First-principles data

wolframite-type InVO4 [P2/c, No. 13], Er-on-In substitution, 1 in 4
functional: hybrid DFT (HSE06)
calculated maximum gap around the Fermi energy: 3.234 eV
calculated electronic gap between occupied and empty levels: 3.234 eV
cell spin magnetic moment: 3 μ_B
highest spin moment of any atom: 2.957 μ_B

Ti2Ni-type Hf2Pt, Zr-on-Hf substitution (14-fold site), 1 in 16
functional: DFT (PBEsol)
substitution energy: 0.05 eV

tetragonal TlS [I4/mcm, No. 140], Ge-on-Tl substitution (4-fold site), 1 in 16
functional: PET-OMat-S (machine-learned potential)
substitution energy: -0.86 eV

Y3Cu2Ga9 [C2/m], Al substituting for Ga (6-fold site), 1 in 18
functional: DFT (PBEsol)
DOS within ~0.4 eV of EF: 0.328 states/eV per atom